Calculated properties

Calculations on rutile TiO2 with 1 Pb for Ti and 1 O vacancy in 16 formula units (lowest arrangement found, stress-free, space group Cm, the ideal rutile cell's axes a ≤ b) with LDA (remark: the same calculation in r2SCAN+rVV10 missed its lab check; the rutile cell is partly reconstructed; the rutile cell can't hold a distortion that may lower it; the cell is polar, so this may be a frozen ferroelectric's response; undoped rutile TiO2 comes out much too soft) yield a soft-mode wavenumber along a of 165 cm⁻¹, a b-axis soft-mode frequency of 165 cm⁻¹, an ω_soft (E ∥ c) of 62 cm⁻¹, a relative contribution of the soft mode to the lattice dielectric constant along a of 0.31, a relative weight of the soft mode in the phonon part of the permittivity (E ∥ b) of 0.31 and a c-axis soft-mode contribution normalized to the c-axis ionic dielectric constant of 0.46. Calculations on an H atom (of a hydroxyl; nearest O at 0.995 and 1.81 Å; its O has Ga at 1.93 Å (which has 4 O), Zn at 2.06 Å (4 O), Zn at 2.23 Å (5 O)) at an O vacancy holding two H (charge +2; as one H on metal and a hydroxyl; the missing O was bonded to 1 In, 1 Ga and 2 Zn; nearest metals In at 2.0 Å, Zn at 2.2 Å, Zn at 2.4 Å, Ga at 2.6 Å and Zn at 3.5 Å) in amorphous InGaZnO_x (In/Ga/Zn molar ratio 1/1/2) with r2SCAN (remark: such values missed their lab check, which had only other elements; a learned potential made the glass; includes a lasting rearrangement of the glass) yield a ²H quadrupolar coupling constant (C_Q) of 0.208 MHz and an electric-field-gradient (EFG) asymmetry η of 0.04. Calculations on HF* → F* + H* on F-precovered Mo(110) (7.1 F atoms/nm²) (lateral cell area: 1.12 nm²) with harmonic transition-state theory on optB88-vdW//rev-vdW-DF2 (remark: the same calculation in rev-vdW-DF2 missed its lab check on clean surfaces' barriers; the layer rearranges into a higher form than its reference, and a lower one may exist) yield a log10 of the reverse rate constant in s⁻¹ at 300 °C, per site at unit coverages of -1.0. Calculations on the Ca–Tl pair (neutral atoms, isolated) (state: lowest found, energy reference: free atoms) with scalar-relativistic Hartree-Fock (remark: not checked against measurements; lacks spin-orbit coupling, which matters here) yield an interaction energy at a separation of 1.6 Å of 22.11 eV, an interaction energy at a separation of 1.8 Å of 11.61 eV, an interaction energy at a separation of 2 Å of 6.109 eV, an interaction energy at a separation of 2.2 Å of 3.162 eV, an interaction energy at a separation of 2.4 Å of 1.600 eV and an interaction energy at a separation of 2.6 Å of 0.820 eV. Calculations on the aqueous cleavage of the Sb-O bond of Sb(OH)2-OSb(OH)2 (a cluster model of the native oxide of a III-V compound of Sb) by acid hydrolysis with H3O⁺ (3 further explicit waters, etchant at 1 mol/L, associative path) with PBE0-D3(BJ)/SMD//B3LYP-D4 (remark: this method missed its lab check; probably too high, as the hydronium must stay beside the bond) yield a ΔG of the product complex vs. separated reactants (25 °C) of 17.3 kJ/mol. With r2SCAN+rVV10, we obtain for wurtzite GaN with Mg on 25% of the cation sites and Ge on 25% of the cation sites (stress-free, one quasi-random Ga24Mg12Ge12N48 cell) (remark: not checked against measurements) a kt² of 2.9 %. With rev-vdW-DF2, we obtain for CCCC surface species on a NbSi2(10-12) slab with silicon termination (remark: this method missed its lab check) a formation energy referenced to gas-phase CH4 and H2 of 5.52 eV. Calculations on an ordered monolayer of the carboxylic acid C9H18O2 (R-COOH → RCOO* + H*, R = octyl, H* on a surface anion) on bare Cu2O(111) (4.84 molecules per nm², 3 per cell) with optB88-vdW on rev-vdW-DF2 geometries (remark: this kind of calculation missed its lab check; such changes were mostly too negative; a non-stoichiometric surface may be more stable; not every molecule is bonded to the surface; protons moved, so the layer isn't quite the equation's product; includes a rearrangement of the surface) yield a coating-induced vacuum level shift without band bending of -1.53 eV. Calculations on HfCl4/hydroxylated m-HfO2(001), bridging OH density 7.6 nm⁻² (molecularly adsorbed at 0.95 per nm²) with ωB97M-V//r2SCAN+rVV10 (remark: not checked against measurements; partly dissociated, with a bond stretched by over 18%) yield an adsorption energy, negative when adsorption is favourable of -3.08 eV. Calculations on the reaction Si-C + HBr → Si-Br + H-C of one molecule with one Si-C bond in amorphous SiBCN containing 8 atomic percent hydrogen (modeled as Si28B24N54C8H10) (single typical site: bond length 1.96 Å, Si under attack with 3 N and 1 C neighbors, departing C with 1 B and 3 Si neighbors and angles to the bond of 80°, 108° and 134°) with r2SCAN+rVV10 (remark: this method missed its lab check on reaction energies; the glass is a bond-switching model; other bonds change too; this glass's gap and easiest reactions may be those of defects; the molecule splits at another bond first) yield a ΔE_rxn (vs. free molecule + empty glass, negative = favourable) of -1.63 eV. With PBE0-D3(BJ), we obtain for the gas-phase reaction GeH3(OEt) → GeH3 + OEt (remark: not checked against measurements) a BDE_298 of 341.4 kJ/mol and a reaction entropy change at 298 K, 1 bar of 174 J/(mol K). With transition-state theory on rev-vdW-DF2//r2SCAN+rVV10, we obtain for the reaction C5H7O2* + H2 → Hacac + H* at a full inhibitor layer of acetylacetone (enol) (bound by Hacac + OH* → C5H7O2* + H2O; 3.1 per nm²) on amorphous Ta2O5 with 4.7 OH per nm² (1.27 nm² cell, gas at 10 Pa) (remark: r2SCAN+rVV10 missed its lab check on layers' densities and losses; one patch of a glass that a learned potential made; the loss may only thin the layer; the slab has a lower form) a log10(r_net / s⁻¹) per site at 150 °C, competing reactions neglected of -14.3, a log10(r_net / s⁻¹) per site at 250 °C, competing reactions neglected of -9.9, a log10(r_net / s⁻¹) per site at 350 °C, competing reactions neglected of -7.1 and a log10(r_net / s⁻¹) per site at 450 °C, competing reactions neglected of -5.4.